Simulation summary

WC gives rock-salt zinc(II) selenide (biaxial ε∥ = +2%, (001) plane) a mean density of states in a window of roughly ±0.2 eV centred on EF of 0.371 states/eV per atom and a mean magnitude of the group velocity on the Fermi surface of 4.653 10⁵ m/s.
vdW-DF-cx predicts that BaCaZnCd (F-43m, no. 216) has a V/N of 30.0 Å^3/atom.
GGA-PBEsol predicts that AlBAs2 (R3m, no. 160) (uniaxially strained by -1% along [1-100]) has an energy difference ΔE with respect to the unstrained lattice of 0.866 meV atom⁻¹ and an axial stress under uniaxial loading (tensile positive) of -1.512 GPa.
SCAN+rVV10 predicts that half-Heusler TaIrGe has a V/N of 17.3 Å^3/atom.
r²SCAN predicts that CsRbK2Au2Sb2 (Pm, no. 6) (biaxial ε∥ = -0.5%, (001) plane) (remark: without LO-TO splitting) has a maximum zone-center phonon frequency (no LO-TO splitting) of 176 1/cm.
HSE06 gives LiVCoAl (F-43m) (+2.4% biaxial strain in the (001) plane) a calculated Eg^dir of 1.230 eV, an energy difference ΔE with respect to the unstrained lattice of 12.02 meV atom⁻¹ and a ⟨σ∥⟩ (tension positive) of 6.768 GPa.
r²SCAN gives TaAu (P4/nmm) a V/N of 17.5 Å^3/atom.
r2SCAN+D3(BJ)-ATM predicts that Na2Be2AsP (Imma, no. 74) has a me* of 0.50 m_0.